Computed values

formula; symmetry; system; method; remark; density of states within about 0.4 eV of the Fermi energy [states/eV per atom]
LaCuNiGe₂; Cmme; -; r²SCAN; -; 0.414
AlSnS₂; R-3m; neutral point defect V_{Al}, 28-atom cell; HSE06; doubtful: the average over energy may be far from the value at the Fermi level itself, and can even change the other way; 0.050